First-principles data

compound	case	method	remark	reactive adsorption energy E_ads vs. gas-phase adsorbate (more negative = stronger binding) [eV]
NiCp2 adsorbed on Si(100)-(2×1), with one OH and one H on each dimer, and every OH on the same side of the row	coverage 0.85 per nm², reacted: 2 of its C on 1 Si, inserted into a surface bond, and in the adsorbate 2 Ni-C bonds opened, and in the surface 1 Si-Si bond opened	r²SCAN+rVV10	not checked against measurements; other products may be lower	-0.93
atomic F adsorbed on α-cristobalite SiO2(101) with 4.9 Si-H per nm²	coverage 0.61 per nm², reacted: on 1 Si, H came loose from the slab, and in the surface 1 Si-H bond opened	r²SCAN+rVV10	not checked against measurements; other products may be lower	-2.95